{"formula": "gas-phase dissociative ionization e⁻ + InMe2(NHtBu) → InMe2⁺ + NHtBu + 2 e⁻", "xc": "ωB97M-V//ωB97X-D3(BJ)", "remark": "not checked against measurements", "Eth (thermochemical, 0 K) [eV]": 8.85}
{"formula": "gas-phase dissociative ionization e⁻ + Zr(NMe2)2(OH)2 → Zr(NMe2)2(OH)⁺ + OH + 2 e⁻", "xc": "ωB97M-V//ωB97X-D3(BJ)", "remark": "not checked against measurements", "Eth (thermochemical, 0 K) [eV]": 10.93}
{"formula": "gas-phase dissociative ionization e⁻ + RhCp(C2Me2)(CO) → Rh(C2Me2)(CO)⁺ + Cp + 2 e⁻", "case": "C2Me2: 2-butyne", "xc": "PBE0-D3(BJ)//ωB97X-D3(BJ)", "remark": "not checked against measurements", "Eth (thermochemical, 0 K) [eV]": 10.11}
{"formula": "electron-impact ion-pair formation from gas-phase Sn(SH) giving Sn⁺ + SH⁻", "xc": "CCSD(T)//ωB97X-D3(BJ)", "remark": "not checked against measurements", "Eth (thermochemical, 0 K) [eV]": 7.82}
{"formula": "O⁻ production by DEA to gas-phase COBr with CBr as the neutral fragment", "xc": "ωB97M-V//ωB97X-D3(BJ)", "remark": "not checked against measurements", "Eth (thermochemical, 0 K) [eV]": 6.19}
{"formula": "the gas-phase dissociative electron attachment e⁻ + MoFCl2 → MoCl2⁻ + F", "xc": "ωB97M-V//ωB97X-D3(BJ)", "remark": "not checked against measurements", "Eth (thermochemical, 0 K) [eV]": 2.86}
{"formula": "fragmentation of an isolated C7F8 molecule into C6F5⁻ and CF3 upon electron attachment", "case": "parent molecule: octafluorotoluene", "xc": "B2GP-PLYP-D3(BJ)//ωB97X-D3(BJ)", "remark": "not checked against measurements", "Eth (thermochemical, 0 K) [eV]": 1.37}
{"formula": "gas-phase dissociative ionization e⁻ + GaMe2(OSiH3) → GaMe2⁺ + SiH3O + 2 e⁻", "xc": "r²SCAN-D4//ωB97X-D3(BJ)", "remark": "not checked against measurements", "Eth (thermochemical, 0 K) [eV]": 10.72}